With DFT-PBEsol, we obtain for Cd$_{\mathrm{Lu}}$ in M'-lutetium tantalate (substitution level 1/4) a total spin magnetic moment of the cell of 0.995 μB and a maximum site-projected spin moment of 0.121 μB.
With DFT-PBEsol, we obtain for neutral v$_{\mathrm{Cs}}$ in cubic cesium cadmium chloride (35 atoms/cell) (remark: doubtful) a total spin magnetic moment of the cell of 0.138 μB and a maximum site-projected spin moment of 0.006 μB.
Calculations on neutral v$_{\mathrm{N}}$ in alpha-Y$_2$NCl$_3$ (24 atoms/cell) with r2SCAN+rVV10 yield a total spin magnetic moment of the cell of 1 μB and a maximum site-projected spin moment of 0.102 μB.
With PBEsol+SOC, we obtain for Ni substituting for Al in AlN (F-43m) (1 in 27) a total spin magnetic moment of the cell of 2.998 μB, a maximum site-projected spin moment of 1.609 μB and a max. abs. orbital moment on a single atom of 0.122 μB.
Calculations on neutral v$_{\mathrm{Se}}$ (site 5 of 6) in ZrSn$_4$S$_4$Se$_6$ (P3m1, no. 156) (45 atoms/cell) with rVV10 (remark: doubtful: the moment doesn't fit the electron count, so bands are partly filled on this k-mesh) yield a total spin magnetic moment of the cell of 1.624 μB and a maximum site-projected spin moment of 0.277 μB.
Calculations on Mn$_{\mathrm{Hg}}$ in metacinnabar (mercury sulfide) (substitution level 1/16) with BEEF-vdW yield a total spin magnetic moment of the cell of 4.927 μB and a maximum site-projected spin moment of 4.216 μB.
Calculations on Sn$_{\mathrm{I}}$ (site 1 of 2) in RbAuI$_4$O$_{12}$ (C2, no. 5) (substitution level 1/8) with DFT (r2SCAN) (remark: doubtful) yield a total spin magnetic moment of the cell of 0.000 μB and a maximum site-projected spin moment of 0.000 μB.
With DFT-PBEsol, we obtain for Rh$_{\mathrm{Mg}}$ in β-NaFeO2-type magnesium silicon nitride (substitution level 1/8) a total spin magnetic moment of the cell of 1 μB and a maximum site-projected spin moment of 0.524 μB.
Calculations on a neutral In vacancy (site 6 of 6) in In3PAs2 (P3m1) (48-atom cell) with r2SCAN+rVV10 (remark: doubtful: the moment doesn't fit the electron count, so bands are partly filled on this k-mesh) yield a total spin magnetic moment of the cell of 0.556 μB and a maximum site-projected spin moment of 0.123 μB.
With r2SCAN+rVV10, we obtain for Be$_{\mathrm{Bi}}$ (3-fold site) in laitakarite (Bi$_4$Se$_3$) (substitution level 1/16) (remark: doubtful: the moment doesn't fit the electron count, so bands are partly filled on this k-mesh) a total spin magnetic moment of the cell of 0.691 μB and a maximum site-projected spin moment of 0.104 μB.
Calculations on a neutral V vacancy in KAg2VO4 (I-42m) (32-atom cell) with r2SCAN+rVV10 (remark: doubtful: the moment doesn't fit the electron count, so bands are partly filled on this k-mesh) yield a total spin magnetic moment of the cell of 3.889 μB and a maximum site-projected spin moment of 0.696 μB.
Calculations on neutral v$_{\mathrm{Ni}}$ in rubidium nickel tribromide (P6$_3$/mmc, no. 194) (30 atoms/cell) with DD-PBE0 (remark: not the ground state) yield a total spin magnetic moment of the cell of 8 μB and a maximum site-projected spin moment of 1.562 μB.